Calculated properties

GGA-PBE run on InGa2As3 (P3m1), neutral In interstitial, 24-atom cell, from the pure elements finished: defect formation enthalpy ΔH_f = 2.3 eV
GGA-PBEsol run on CaFeOS (P63mc), neutral Fe vacancy, 32-atom cell, from the pure elements (remark: not the ground state) finished: defect formation enthalpy ΔH_f = 0.6 eV
MACE-MPA-0 (machine-learned potential) run on Li2AuAgCd4 (R3m), neutral Cd vacancy (next to 1 Ag, 1 Au and 6 Li), 32-atom cell, from the pure elements finished: defect formation enthalpy ΔH_f = 0.7 eV
LDA run on rutile SnO2 (P42/mnm), neutral F interstitial, 24-atom cell, O-rich finished: defect formation enthalpy ΔH_f = 0.3 eV
WC run on SnSiGe2 (Pmm2), neutral Li interstitial, 32-atom cell, from the pure elements (remark: doubtful: it includes the strain energy of another functional's geometry) finished: defect formation enthalpy ΔH_f = -0.1 eV
rev-vdW-DF2 run on WSeTe (P-6m2), neutral W interstitial, 24-atom cell, from the pure elements finished: defect formation enthalpy ΔH_f = 4.3 eV
PET-OMAD-S (machine-learned potential) run on D023 ZrAl3 (I4/mmm), neutral Al vacancy (site 1 of 3), 40-atom cell, Al-rich finished: defect formation enthalpy ΔH_f = 1.6 eV
AM05 run on spinel cadmium gallate (Fd3̄m, #227), neutral Ga vacancy defect, 28-atom supercell, referenced to the pure elements (remark: doubtful: it includes the strain energy of another functional's geometry) finished: defect formation enthalpy ΔH_f = 9.2 eV
LDA run on Ga3Al3PSb5 (P3m1), neutral Al vacancy (site 2 of 3), 36-atom cell, from the pure elements (remark: doubtful) finished: defect formation enthalpy ΔH_f = 1.9 eV
GGA-PBE run on PbGe₁₁ (P3m1, #156), neutral Ge vacancy defect (site 3 of 11), 48-atom supercell, Ge-rich conditions (remark: doubtful: it includes the strain energy of another functional's geometry) finished: defect formation enthalpy ΔH_f = -0.8 eV
TPSS run on GaAlNAs (P3m1, #156), neutral Li in an interstitial position, 32-atom supercell, referenced to the pure elements (remark: doubtful: it includes the strain energy of another functional's geometry) finished: defect formation enthalpy ΔH_f = -0.1 eV
r²SCAN run on AgCd (Pm-3m), neutral Ag vacancy, 32-atom cell, Ag-rich finished: defect formation enthalpy ΔH_f = 0.4 eV